* H/Ge(001)-(2×1), reaction Si3H8(g) + H* → SiH3* + Si2H6(g) (exchange with a surface group; the two bonds swap partners) at a surface Sn atom next to Ge, slab model with a 2.56 nm² lateral cell: r²SCAN+rVV10 Si–Sn distance for the bond formed in the reaction, in the product 2.57 Å